First-principles data

DFT (r2SCAN) gives cubic Rb2TlReO6 in Fm-3m a ρ of 7.65 g cm⁻³ and a cohesive energy of 4.40 eV/atom.